First-principles data

Formula	Space group	System	Method	Remark	Result
PdCuP₂O₇	C2, monoclinic	-	PBEsol+DMFT	not the ground state	long-time d-shell moment in the paramagnet (maximum over sites) 1.711 μ_B; largest instantaneous d-shell magnetic moment 1.781 μ_B
Pt2AgSe3	P-3m1	neutral Se-on-Pt antisite (6-fold site), 36-atom cell, from the pure elements	PBEsol	-	defect formation enthalpy ΔH_f 0.68 eV
IrGe4	P3121	Sn substituting for Ir, 1 in 6	LDA	doubtful: it includes the strain energy of another functional's geometry	energy of substitution 2.96 eV
Nb₄Ru₅Zn	P4/mmm, tetragonal	(101) face, t_film = 12.3 Å	r2SCAN	-	E_surf 2.58 J/m²
Na₂ZrTeO₆	R3̄, rhombohedral	-	SevenNet-l3i5+D3(BJ) (machine-learned potential)	-	Hill shear modulus 63.41 GPa; Young's modulus (Voigt–Reuss–Hill average) 164.2 GPa; C11 247.0 GPa; C12 83.71 GPa; C13 83.57 GPa; C33 206.8 GPa
Sr₂Al₃Sn	R3̄m, rhombohedral	substitutional Ga on the Al site, on 1 of 12 sublattice sites	r2SCAN	-	a 5.794 angstrom; unit-cell parameter c 15.27 angstrom; average distance from the impurity site to the 6 nearest atoms 2.976 angstrom; ΔV/V (per-atom volumes) -0.099 %
FePd₃Au	C2/c, monoclinic	(001) face, t_film = 9.0 Å	r2SCAN	-	electronic density of states near the Fermi level (within about 0.2 eV) 0.613 states/eV per atom; spin polarisation of the electronic states near the Fermi level -56.36 %; max. atomic spin moment m_s 3.606 μ_B
Pd₄Au₂Cu₅	C2/m, monoclinic	(100) face, t_film = 12.8 Å	LDA	-	calculated band gap E_g 0.00 eV
BeGeN₂	Pna2₁, orthorhombic	(010) face, t_film = 11.8 Å	r2SCAN+rVV10	-	E_surf 2.37 J/m²
YSc₂Ga₃N₆	C2/m, monoclinic	-	r2SCAN+D3(BJ)	-	calculated largest E_g near the Fermi energy 1.849 eV; calculated HOMO-LUMO gap 1.849 eV
TiNb₂Mo	Fm3̄m, cubic	(110) face, t_film = 4.5 Å	HISS	-	electronic density of states near the Fermi level (within about 0.2 eV) 1.054 states/eV per atom
YbNi₄P₂	P4₂/mnm, tetragonal	(001) face, t_film = 8.8 Å	PBEsol	-	E_surf 2.07 J/m²